With SevenNet-l3i5 (machine-learned potential), we obtain for Cu2ZnSiO4 (C2/m) a formation energy from the elements of -1.44 eV atom⁻¹. Calculations on ZrTi3O2S2 (P3m1) with optB88-vdW yield an electronic density of states near the Fermi level (within about 0.2 eV) of 0.707 states/eV per atom. With PBEsol+D3, we obtain for Mg2CuAlSe4 (I-42m) (+3% isotropic strain within the (100) plane) (remark: without LO-TO splitting) a highest optical phonon frequency at Γ of 360 1/cm. With PBEsol, we obtain for indium niobate (InNbO4) (C2/m) (using the GaNbO4 cell parameters) a computed Eg of 3.65 eV.